Computed values

## pristine Mo(110), reaction [C2H5O]* + HfCl4 → Cl* + [C2H5O]HfCl3 at a full inhibitor layer of ethanol (bound by EtOH → C2H5O* + ½ H2; 5.9 per nm²), less one molecule per cell,, 1.54 nm² surface unit cell, gas-phase pressure of 10 Pa
transition-state theory on optB88-vdW//r2SCAN+rVV10 results
remark: not checked against measurements; from a constrained structure, not a true saddle; the reference layer relaxed to a lower form; the top may be a constrained point on the way into the layer; with estimated vibrations
log kb (base 10, backward reaction, s⁻¹) at 250 °C: 1.8
log10 of the reactive uptake coefficient at 250 °C: -8.2

## pristine W(110), reaction C4H9* + H2O → C4H10 + OH* at a full inhibitor layer of butanethiol (bound by BuSH → C4H9* + S* + ½ H2; 2.7 per nm²), 1.48 nm² surface unit cell, gas-phase pressure of 10 Pa
transition-state theory on rev-vdW-DF2//r2SCAN+rVV10 results
remark: r2SCAN+rVV10 missed its lab check on layers' densities and losses
log kb (base 10, backward reaction, s⁻¹) at 250 °C: -1.3
Ea,des of the gaseous product at 250 °C (Arrhenius): 0.36 eV
log10[k_des(product) (s⁻¹)] at 250 °C: 12.6
log10 of the reactive uptake coefficient at 250 °C: -8.0

## a-Al2O3 (7.2 OH/nm²), reaction O-H* + Ru(cymene)(chd) → O-Ru(cymene)(chd·H)* (Ru(cymene)(chd) = (1,3-cyclohexadiene)(p-cymene)ruthenium), 1.11 nm² surface unit cell, gas-phase pressure of 10 Pa
transition-state theory on r2SCAN+rVV10 results
remark: this method missed its lab check on sticking probabilities; a lower path may exist; crowded by its periodic images; one patch of a glass that a learned potential made; the saddle may be that of another motion; the slab has a lower form
log kb (base 10, backward reaction, s⁻¹) at 250 °C: 10.3

## pristine TiN(100), reaction MoCl5 → MoCl4* + Cl* at a full inhibitor layer of aniline (bound by aniline → C6H6N* + ½ H2; 4.5 per nm²), less one molecule per cell,, 1.78 nm² surface unit cell, gas-phase pressure of 10 Pa
transition-state theory on r2SCAN+rVV10 results
remark: not checked against measurements; from a constrained structure, not a true saddle; the top may be a constrained point on the way into the layer; with estimated vibrations
log kb (base 10, backward reaction, s⁻¹) at 400 °C: -9.3
log10 of the reactive uptake coefficient at 400 °C: 0.0

## a-Ta2O5 (4.7 OH/nm²), reaction O-H* + MoF6 → O-MoF5* + HF, 1.27 nm² surface unit cell, gas-phase pressure of 10 Pa
transition-state theory on HSE06-D3(BJ)//r2SCAN+rVV10 results
remark: r2SCAN+rVV10 missed its lab check on sticking probabilities; a lower path may exist; a proton moves first, over the path's highest saddle; one patch of a glass that a learned potential made; other bonds change too; the slab has a lower form
log kb (base 10, backward reaction, s⁻¹) at 250 °C: 6.3
log10 of the reactive uptake coefficient at 250 °C: 0.0

## AlN(0001) with a mixed 3:1 NH2:NH3 termination, one group on every top Al atom, reaction N-H* + MoO2Cl2 → N-MoO2Cl* + HCl, 1.00 nm² surface unit cell, gas-phase pressure of 10 Pa
transition-state theory on rev-vdW-DF2//r2SCAN+rVV10 results
remark: this method missed its lab check on sticking probabilities; a higher saddle may lie on the way; a lower path may exist; other bonds change too; the adsorbed by-product has given its proton to another atom; the polar slab has an unscreened field; the saddle may be that of another motion
log kb (base 10, backward reaction, s⁻¹) at 250 °C: 2.9

## bare (001) face of TiSi2 in the C54 structure (Strukturbericht notation), reaction AcOH → OAc* + H* (by O-H scission, with further changes of bonds; AcOH = acetic acid), 1.57 nm² surface unit cell, gas-phase pressure of 10 Pa
transition-state theory on optB88-vdW//r2SCAN+rVV10 results
remark: r2SCAN+rVV10 missed its lab check on sticking probabilities; its electronic state is in doubt; other bonds change too; the slab has a lower form
log kb (base 10, backward reaction, s⁻¹) at 250 °C: 0.3
log10 of the reactive uptake coefficient at 250 °C: 0.0

## disordered RuO2 layer on Ru(0001), with 3.8 OH per nm² (a model of ruthenium's native oxide), reaction O-H* + Ru(tmm)(CO)3 → O-Ru(CO)3(tmm·H)* (Ru(tmm)(CO)3 = tricarbonyl(trimethylenemethane)ruthenium) at a full inhibitor layer of bis(dimethylamino)dimethylsilane (bound by SiMe2(NMe2)2 + H* → SiC4H12N* + C2H7N; 1.9 per nm²), less one molecule per cell,, 1.57 nm² surface unit cell, gas-phase pressure of 10 Pa
transition-state theory on r2SCAN+rVV10 results
remark: not checked against measurements; from a constrained structure, not a true saddle; one patch of a glass that a learned potential made; other bonds change too; the true top may be higher; with estimated vibrations
log kb (base 10, backward reaction, s⁻¹) at 250 °C: 2.3